Simulation summary

Within r2SCAN+rVV10, tetragonal (P42/nmc) ZrO2 with Gd on 12.5% of the cation sites and F on 6.25% of the anion sites (stress-free, one quasi-random Zr28Gd4O60F4 cell) (remark: this method missed its lab check) is found to have an average clamped static dielectric constant of 39.4, a smallest principal value of εr^S (static) of 21.4, an intermediate principal component of the static permittivity tensor (clamped) of 46.3 and an ε_max^S (static, largest principal value) of 50.5.
MeSH adsorbed on bare RuO2(110) (molecular adsorbate, areal density 0.85 nm⁻²) was studied in vdW-DF2 (remark: at best metastable, as a reacted form is lower in r2SCAN+rVV10), where its d_min(S_ads-Ru_surf) equals 2.53 Å.
F incorporated on the O sublattice paired with a H interstitial defect in baddeleyite (ZrO2) (charge +1, spin 1/2, on the O site with 3 Zr at a mean 2.09 Å, about C1 symmetry, nucleus: Zr with 7 O at 2.07 to 2.31 Å, 3.31 Å from the atom with the most spin) was studied in hybrid DFT (HSE06) (remark: not checked against measurements; this charge is never the stable one), where its ⁹¹Zr quadrupole coupling constant CQ equals -21.9 MHz and its quadrupole asymmetry parameter equals 0.33.
Within HSE06 on r2SCAN geometries, an O atom (bonded to 2 In and 1 Ga; 3.59 Å from the defect) at interstitial H (charge +1; as a hydroxyl; nearest metals In at 2.5 Å, In at 2.7 Å, Ga at 2.7 Å, Ga at 2.9 Å and In at 3.1 Å) in amorphous InGaZnO4 (remark: such values missed their lab check; a learned potential made the glass) is found to have a ¹⁷O C_Q of 5.82 MHz.
Within hybrid DFT (HSE06), a Si dangling bond (backed by two Ge and one Si) with added S near the interface of HfO2/SiO2 on Si0.75Ge0.25(001) strained to Si (Si0.75Ge0.25 side of interface 4, the lower (001) face of Si0.75Ge0.25 against SiO2, 0.6 Å in) (remark: one site in one model) is found to have an integrated spin density in charge state 0 of 1 μB, a shortest interatomic distance from the S atom to a bonded neighbour, Si, charge state 0 of 2.071 Å, an atomic charge of S in the intrinsic atomic orbital basis, charge state 0 of -0.36 e and a largest Hirshfeld atomic magnetic moment, on S, in charge state 0 of 0.40 μB.
Within r2SCAN+rVV10, the reaction MoO2Cl2 → MoO2Cl* + Cl* (dissociative adsorption) on clean Rh(111) (0.99 nm² surface cell) (remark: r2SCAN+rVV10's magnetism here may be an artefact) is found to have a ΔE_ZPE of the product state, referenced to the separated reactants of 0.00 eV.
gaseous MeOCH2CH2OMe (name: 1,2-dimethoxyethane) was studied in ωB97X-D3(BJ), where its Hirshfeld charge on each CH3 group equals 0.10 e, its Hirshfeld charge on each O atom equals -0.18 e and its Hirshfeld charge on each CH2 group equals 0.08 e.
the gas-phase dissociative ionization e⁻ + W(SiMe3)F5 → WF5⁺ + SiMe3 + 2 e⁻ was studied in B2GP-PLYP-D3(BJ)//ωB97X-D3(BJ) (remark: not checked against measurements), where its 0 K thermochemical threshold energy equals 11.05 eV.